With r2SCAN, we obtain for Zn6Ba2Si3 (P-62m) an elastic constant (C11) of 95.0 GPa, an elastic constant (C12) of 43.0 GPa, an elastic constant (C13) of 31.8 GPa, an elastic constant (C33) of 122 GPa and an elastic constant (C44) of 43.2 GPa.